Calculated properties

NO* on Rh(211), 1.07 nm² cell by RPBE//rev-vdW-DF2 -> average binding energy per adsorbate at 13.1 per nm², with negative meaning bound -1.47 eV, average binding energy per adsorbate at 14.1 per nm², with negative meaning bound -1.36 eV, average binding energy per adsorbate at 16.9 per nm², with negative meaning bound -0.84 eV
amorphous SiO2 with 4.1 OH/nm², reaction BuCCH → C6H10(HO)* (in which the surface's Si-O bond parts, with what it took from the surface in brackets; BuCCH = 1-hexyne), 1.45 nm² cell, gas at 10 Pa by transition-state theory on optB88-vdW//r2SCAN+rVV10 (remark: r2SCAN+rVV10 missed its lab check on sticking probabilities; one patch of a glass that a learned potential made; the slab has a lower form; with estimated vibrations) -> log10(r_net / s⁻¹) per site at 150 °C, competing reactions neglected -15.8, log10(r_net / s⁻¹) per site at 250 °C, competing reactions neglected -13.0, log10(r_net / s⁻¹) per site at 350 °C, competing reactions neglected -11.2, log10(r_net / s⁻¹) per site at 450 °C, competing reactions neglected -9.9
2H-WS2, C substitutional on S complexed with a missing W atom, 2H polytype, at the measured lattice, charge 0 by r2SCAN meta-GGA -> Bader partial charge q on one sulfur atom lying 4.4 Å from the defect center -0.67 e, Bader partial charge q on one sulfur atom lying 4.7 Å from the defect center -0.70 e
GaN(0001) (0.75 ML OH and 0.25 ML H2O filling the Ga top sites) + 7.6 HCl adsorbed per nm², 1.05 nm² cell by r2SCAN+rVV10 (remark: a rebuilt layer, which a real surface needn't reach; the polar slab has an unscreened field; the starting surface has a lower form) -> mean Bader charge of lifted surface Ga bonded to 1 Cl from the added atoms, before modification 1.74 e, ⟨q_Bader⟩ after modification, lifted surface Ga bonded to 1 added Cl 1.95 e
bare NiO(100), reaction Ni* + HCOOH(g) → Ni(HCOO)* + H* (on O) at a top Ni atom (originally bonded to 5 O), 1.38 nm² cell by r2SCAN+rVV10 (remark: not checked against measurements) -> ligand-uptake reaction energy -1.51 eV
hexagonal tantalum nitride TaN (P-6m2), WC-type structure, in shear on (10-11) along [-12-10], other stresses relaxed by r2SCAN meta-GGA -> τ_true at shear strain γ = 1.4% 3.33 GPa, τ_true at shear strain γ = 3.5% 8.40 GPa, τ_true at shear strain γ = 7% 16.7 GPa, τ_true at shear strain γ = 10.5% 23.8 GPa, τ_true at shear strain γ = 14% 29.1 GPa, τ_true at shear strain γ = 17.5% 31.6 GPa
low-density non-crystalline InGaZnO4 (mass density 5.24 g/cm³), O atom (bonded to 1 In, 1 Ga and 1 Zn; to 2 In, 1 Ga and 1 Zn without the defect; 2.63 Å from the defect) at an O vacancy holding two H (charge +2; as one H on metal and a hydroxyl; the missing O was bonded to 2 In and 2 Zn; nearest metals Zn at 1.9 Å, Zn at 2.0 Å, In at 2.3 Å, In at 2.7 Å and Ga at 3.5 Å) by HSE06 on r2SCAN geometries (remark: such values missed their lab check; a learned potential made the glass) -> NQCC C_Q for ¹⁷O 4.00 MHz
bare Mo(110) versus amorphous Si3N4 with 4.3 NH2 and 4.3 NH per nm², initial uptake of MoCl5 after the inhibitor pyrrole (100 Pa; a layer with a one-molecule gap in each cell wherever it stays), precursor at 10 Pa by transition-state theory on rev-vdW-DF2//r2SCAN+rVV10 (no better than guessing on published processes) (remark: this method missed its lab check on sticking probabilities; first steps on ideal surfaces, not a film's selectivity; one patch of a glass that a learned potential made; the slab has a lower form; this approach missed its lab check on selectivity; uptake on Mo(110) is rough; uptake on Si3N4 is rough) -> log10 of the Mo(110)/Si3N4 uptake rate ratio at 250 °C 0.0, log10 of the Mo(110)/Si3N4 uptake rate ratio at 400 °C 0.5
Σ13 (431)[-111] symmetric tilt grain boundary in CsCl-type IrAl by r2SCAN + Landauer transport (remark: this method missed its lab check on pure metals' clean boundaries; may not be converged) -> ASR (area-specific resistance) 9.48 fΩ m², mean electron reflectivity 74.6 %, Landauer–Büttiker conductance per unit area 0.07874 ×10¹⁵ S/m²
Mg at the coincidence interface of Cu(111) with N-terminated WC-type TaN(0001), one solute atom per 0.66 nm², matched at 4:3 surface cells, rotated by 30°, TaN strained by -0.6% and -0.6% by RPBE (remark: the same calculation in r2SCAN missed its lab check; an idealized interface, with no sites tried inside the TaN; the fracture surfaces are metastable) -> Rice-Wang change in work of separation per solute atom, solute on the Cu fracture surface (negative if embrittling) 0.77 eV
freestanding (110)-oriented tetragonal HfO2 (P42/nmc) thin film with a thickness of 2 cation layers, indexed on a 3.6 × 3.6 × 5.2 Å cell, with 2 H2O taken up on each face per 26 Å² cell by one-shot HSE06 on r2SCAN+rVV10 orbitals and geometries (remark: the same calculation in r2SCAN+rVV10 missed its lab check) -> E_surf (mean of both faces, relative to the crystal and free H2O at 0 K) -0.1 J/m^2
the reaction CH3CH2CH2CH3* → CH3CH2CH2CH2* + H* on Pt(111) by RPBE//rev-vdW-DF2 (remark: the reactant is unbound in this method, so this means little) -> energy barrier for the surface reaction from the adsorbed initial state 0.88 eV
corundum-type Ga2O3, Sb substitutional on Ga by HSE06 hybrid DFT (remark: a further charge may be stable) -> maximum stable charge state 2 e, lowest stable charge state q 0.00 e
c-BN, F substitutional on N, neutral, 1e20 defects/cm³ by r2SCAN + T-matrix and Boltzmann transport (remark: this method missed its lab check; rough, as a distortion around the defect is nearly unstable) -> average inverse phonon lifetime due to defects at 3 THz 1.9 ns⁻¹, average inverse phonon lifetime due to defects at 4 THz 18 ns⁻¹, average inverse phonon lifetime due to defects at 6 THz 77 ns⁻¹, average inverse phonon lifetime due to defects at 8 THz 150 ns⁻¹, average inverse phonon lifetime due to defects at 12 THz 82 ns⁻¹, average inverse phonon lifetime due to defects at 16 THz 140 ns⁻¹
monoclinic ZrO2, space group P21/c, doped with scandium (6.25% of cation sites) and containing 1.56% compensating oxygen vacancies, clamped to the polar phase's (001) plane at -3% biaxial strain, in its own lowest orientation, one quasi-random Zr30Sc2O63 cell by DFT-LDA (remark: not checked against measurements) -> energy relative to the polar o-phase (Pca2_1) film -24.3 meV per formula unit
the aqueous reaction HF + Si(NH2)2(NHSiH3)2 → NH3 + SiF(NH2)(NHSiH3)2, undissociated molecules at 1 mol/L in pure water, no explicit solvent by r2SCAN-D4/SMD//B3LYP-D4 (remark: checked against only a few measurements; the continuum hydrates HF too weakly) -> ΔrG(25 °C) -96.0 kJ mol⁻¹